{"formula": "interstitial O near the interface of amorphous HfO2 on amorphous In3GaZn2O8", "case": "0.5 Å into the amorphous In3GaZn2O8 from interface 2, bonded to 1 Hf + 1 O + 2 Zn at charge 0, bonded to 2 Hf + 1 Zn at charge -2", "xc": "HSE06", "remark": "one site in one model; a metastable level; includes a wider rearrangement of the stack; the defect moves or rebonds away from this site; this method missed its lab check", "-1/-2 CTL referenced to the VBM of amorphous In3GaZn2O8 [eV]": 1.05, "(-1/-2) charge transition level below the CBM of amorphous In3GaZn2O8 [eV]": 1.21, "-1/-2 CTL referenced to the VBM of amorphous HfO2 [eV]": 1.03, "(-1/-2) charge transition level below the CBM of amorphous HfO2 [eV]": 4.52}